First-principles data

According to HSE06 ΔSCF on r²SCAN geometries, a vacancy of O in wurtzite BeO (P63mc) (charge -2, atom: Be with 3 O at 1.72 to 2.24 Å and 3 Be at 2.03 to 2.23 Å, 1.2 Å from the defect) (remark: such values missed their lab check, which had only other elements) has a binding-energy shift of the Be 1s photoemission peak from its position in the defect-free material of -2.85 eV.